Computed values

DFT (PBE) gives lanthanum chromium nitride (LaCrN3) (space group Pm-3m) a volume per atom of 11.3 A^3/atom. DFT (PBE) predicts that potassium vanadium selenide (K3VSe4) (space group Cmc2_1) (spin polarisation off) has a formation energy of -1.05 eV per atom. hybrid DFT (HSE06) predicts that rock-salt BaTe (space group Fm-3m) has a computed smallest direct band-gap energy E_g,dir of 2.71 eV. DFT (PBE) gives lithium europium iridium oxide (LiEu2IrO6) (space group P2_1/c) a largest local moment of 6.09 μ_B, a saturation magnetisation μ_0M_s of 0.96 T and a magnitude of the spin polarization at the Fermi level of 90 %. DFT (r2SCAN) gives BaRhPdAs2 (space group I-4m2) a formation energy of -0.83 eV per atom. DFT (PBEsol) predicts that AgInTe2 chalcopyrite has a magnetic moment of 0.00 μB/atom. DFT (r2SCAN) gives LuAgAl (space group P-62m) a formation energy of -0.41 eV per atom. r²SCAN+rVV10 gives manganese titanium oxide (Mn3TiO6) (space group R3) a crystallographic density D_x of 4.99 g/cm3 and a cohesive energy of 5.73 eV per atom. DFT (r2SCAN) predicts that CsRbO (space group F-43m) has a crystallographic density D_x of 3.86 g/cm3, an E_hull (compound itself excluded from the hull) of 29 meV per atom and a cohesive energy of 2.48 eV per atom. As measured, As2Te3 (C2/m) has a formation enthalpy of -37.7 kJ/mol (monoclinic, 298.15 K). DFT (PBE) gives monoclinic As2Te3 a formation energy of -0.01 eV per atom. DFT (r2SCAN) predicts that cesium manganese vanadium sulfide (CsMnVS4) (space group I-4) has a crystallographic density D_x of 3.04 g/cm3 and a cohesive energy of 4.08 eV per atom. DFT (r2SCAN) gives LaRhPH (space group I4_1md) a formation energy of -1.10 eV per atom.